Calculated properties

1. Sr₃Pd₈Au [C2/m, No. 12], neutral Sr-on-Pd antisite (7-fold site), vs. pure elements, 36 atoms/cell: r2SCAN+SOC (remark: doubtful: it includes the strain energy of another functional's geometry) defect formation energy 0.77 eV
2. Tl4Br3At [Cmmm], Pb substituting for Tl (next to 2 At and 4 Br), 1 in 16: HSE06 hybrid DFT computed width of the largest electronic gap close to E_F 2.292 eV, computed energy of the lowest unoccupied state relative to the highest occupied state 0.000 eV
3. Pt₁₀NiPd [Cm, No. 8]: PBEsol+SOC (remark: doubtful) computed energy gap 0.00 eV
4. (010)-oriented CuAlSTe surface [Cc, No. 9], 4.0 Å slab: SevenNet-l3i5 (machine-learned potential) surface energy σ 0.21 J/m^2
5. Pt₅NiAl₉ [P3m1, No. 156], neutral Al-site vacancy (site 8 of 9), simulation box of 45 atoms: HSE12 average DOS within approximately ±0.4 eV of the Fermi level 0.198 states/eV per atom
6. In₄Ga₃P₃As₄ [Cm, No. 8], neutral P-on-Ga antisite (site 1 of 3), vs. pure elements, 42 atoms/cell: N12 (remark: doubtful: it includes the strain energy of another functional's geometry) defect formation energy 2.43 eV
7. Cd7HgS2Se6 [P3m1], neutral S vacancy (next to 4 Cd), 32-atom cell, from the pure elements: HSE06 hybrid DFT (remark: doubtful: it includes the strain energy of another functional's geometry) defect formation energy 3.08 eV
8. (110)-oriented SnGe₅ surface [Cmc2₁, No. 36], 12.3 Å thick hydrogen-passivated film: HISS computed energy gap 1.59 eV